Compound & Symmetry & Method & Remark & net spin moment [Bohr magnetons per atom] \\
\hline
AgTmGe$_{2}$Se$_{4}$ & No. 8 & r2SCAN+rVV10 & 4f moments left out & 0.00 \\
MgGeO$_{3}$ (magnesium metagermanate) & No. 155 & DFT-r2SCAN & - & 0.00 \\
Ba$_{3}$GeN$_{3}$H & No. 160 & DFT-HSE06 & - & 0.00 \\
NaBa(N$_{3}$)$_{2}$F & No. 140 & r2SCAN+rVV10 & - & 0.00 \\